Calculated properties

Sn at the coincidence interface of W(001) with TiN(001), most stable interstitial site, one solute atom per 0.80 nm², matched at 8:9 surface cells, rotated by 45°, TiN strained by -0.2% and -0.2%
functional: r²SCAN
remark: not checked against measurements; an idealized interface, with no sites tried inside the TiN
E_seg vs. substitutional solute in bulk W (E_seg < 0: segregation favored): -1.23 eV